Simulation summary

Within DFT (r2SCAN), RuAu5 in Cmmm is found to have a formation enthalpy of 0.24 eV per atom. Within GAM, WZr2TiN4 in Pmm2 is found to have a formation enthalpy of -0.57 eV per atom. Te2AsPSe in C2/m was studied in rVV10, where its formation enthalpy equals 0.05 eV per atom. Within PET-MAD-S 1.6 (machine-learned potential), Ag2HgSnS3Se in Cm is found to have a formation enthalpy of -0.31 eV per atom. Within hybrid DFT (HSE06), MgTi2C in R3m is found to have a formation enthalpy of -0.57 eV per atom. Within rVV10, MoGaO3 in P21/m (remark: not the ground state; doubtful: it includes the strain energy of another functional's geometry) is found to have a formation enthalpy of -1.62 eV per atom. ZrPtSi in F-43m was studied in DFT (PBEsol), where its formation enthalpy equals -1.06 eV per atom. Within DFT (r2SCAN), CoNi2Si3P6 in C2 is found to have a formation enthalpy of -0.28 eV per atom. Within DFT (PBEsol), MgZn2SeTe2 in P3m1 is found to have a formation enthalpy of -0.59 eV per atom. Within DFT (PBEsol), Sc3HfSn2N2 in P3m1 is found to have a formation enthalpy of -1.37 eV per atom. Rb4PI in R-3m was studied in LAK (remark: doubtful: it includes the strain energy of another functional's geometry), where its formation enthalpy equals -0.79 eV per atom. Within hybrid DFT (HSE06), Mg2RuIn2Ga in C2/m is found to have a formation enthalpy of -0.14 eV per atom.